First-principles data

TiLi₄S₃Br₂ (No. 44) by r2SCAN+rVV10 → net moment 0.00 μB per atom
MgCd(SeCN)4 (P-1) by r2SCAN → volume 21.0 Å³ per atom
Be₂Ni₃Si₄ (No. 164) by r2SCAN → lowest plasma frequency of any direction 6.24 eV, highest plasma frequency of any direction 7.63 eV, root-mean-square Fermi velocity 8.43 10⁵ m/s, resistivity times mean free path 8.3 10⁻¹⁶ Ω m², resistivity times mean free path, along the best axis 7.4 10⁻¹⁶ Ω m², resistivity times mean free path, along the worst axis 10.9 10⁻¹⁶ Ω m²
Pt₂NiTa (No. 139) by PBE → volume 14.8 Å³ per atom